Computed values

r2SCAN+rVV10 gives SiH3(NEt2) adsorbed on bare W(110) (coverage 0.88 per nm², intact) a shortest bond length between an Si atom of the adsorbate and an W atom of the surface of 2.54 Å, a shortest bond length between an N atom of the adsorbate and an W atom of the surface of 2.32 Å, a shortest bond length between an H atom of the adsorbate and an W atom of the surface of 1.81 Å, a largest adsorption-induced change in Si-H bond length of 0.236 Å, a largest adsorption-induced change in Si-N bond length of 0.132 Å and a largest adsorption-induced change in C-N bond length of 0.033 Å.